{"formula": "As2 Li9 Sb1", "sg": "Immm", "xc": "RPA@r2SCAN", "energy of mixing from Li3Sb and Li3As in the Fm-3m structure [meV/atom]": 6.529}